{"compound": "the reaction Ru(EtCp)(dmpd)* + H* → Ru(EtCp)* + Hdmpd* on Ru(10-11)", "system": "Hdmpd: 2,4-dimethyl-1,3-pentadiene, dmpd: 2,4-dimethylpentadienyl", "method": "harmonic transition-state theory on rev-vdW-DF2", "remark": "this method missed its lab check on barriers; the path may rise further; only an estimate, as no saddle converged", "log10 of the forward rate coefficient in s⁻¹ per surface site at 200 °C, for unit coverages of the reactants": 3.7, "log10 of the forward rate coefficient in s⁻¹ per surface site at 300 °C, for unit coverages of the reactants": 5.3, "log10 of the forward rate coefficient in s⁻¹ per surface site at 400 °C, for unit coverages of the reactants": 6.4, "common logarithm of the rate constant of the back reaction in s⁻¹ per site, at 300 °C and unit coverages": -18.7}
{"compound": "the reaction H2* + F* → HF* + H* on Mo(110) precovered with 8.0 O per nm²", "system": "1.12 nm² cell", "method": "harmonic transition-state theory on RPBE//rev-vdW-DF2", "log10 of the forward rate coefficient in s⁻¹ per surface site at 200 °C, for unit coverages of the reactants": 0.3, "log10 of the forward rate coefficient in s⁻¹ per surface site at 300 °C, for unit coverages of the reactants": 2.0, "log10 of the forward rate coefficient in s⁻¹ per surface site at 400 °C, for unit coverages of the reactants": 3.2, "common logarithm of the rate constant of the back reaction in s⁻¹ per site, at 300 °C and unit coverages": 8.9}
{"compound": "the reaction NHN* → N2* + H* on Rh(211)", "method": "harmonic transition-state theory on rev-vdW-DF2", "remark": "this method missed its lab check on barriers; the barrier may be far too high, as the path may not begin at the reactant's lowest pose", "log10(k1/s⁻¹), forward step, T = 200 °C": 6.6, "log10(k1/s⁻¹), forward step, T = 300 °C": 7.9, "log10(k1/s⁻¹), forward step, T = 400 °C": 8.9, "common logarithm of the rate constant of the back reaction in s⁻¹ per site, at 300 °C and unit coverages": -0.3}